DFT results

tin triphosphide (SnP3) in Pmm2; HSEsol; calculated band gap: 0.00 eV
Hf4O2AsTe in P-6m2; HSEsol; calculated band gap: 0.00 eV
CuIn3As2Se2 in P-4m2; N12-SX; calculated band gap: 0.44 eV
Al4AgCa in F-43m; WC; calculated band gap: 0.00 eV
PdPtNi2GeSi in P4mm; r²SCAN+rVV10; calculated band gap: 0.00 eV
Hf2PtS5Se in P3m1, +2% uniaxial strain along [1-100], other dimensions held; DD-RSH-CAM; calculated band gap: 1.33 eV
AuMoTa2 in Fm-3m; sX-LDA; calculated band gap: 0.00 eV
CoZnTi4N2 in Amm2, (010) in-plane biaxial strain of +1.2%; HSE; calculated band gap: 0.00 eV
ordered In0.8Al0.2P0.2As0.8 in Imm2, 4.5 GPa; GW (G0W0 from PBE); calculated band gap: 1.19 eV
chalcopyrite zinc germanium diarsenide in I-42d, -1% [100] uniaxial strain; HSE; calculated band gap: 1.02 eV; vs measured: unstrained ZnGeAs2 (chalcopyrite, I-42d): band gap 1.15 eV (300 K)
w-boron nitride in P63mc, +3.38% shear, axes [1-100] and [11-20]; optPBE-vdW; calculated band gap: 5.31 eV; vs measured: unstrained BN (hexagonal (α-BN), P63/mmc): band gap 6.0 eV (approximate)
silver(III) fluoride (AgF3) in R-3c; HSE12 (remark: doubtful); calculated band gap: 0.00 eV
SnMo3S2Se6 in P3m1; HISS; calculated band gap: 0.00 eV
SrRhGa in P4/nmm, -1.5% biaxial strain in the (001) plane; PBEsol+DMFT; calculated band gap: 0.00 eV
CaAgSb in P63mc; mBEEF; calculated band gap: 0.21 eV
In3CdBa in I-4m2; OFR2; calculated band gap: 0.00 eV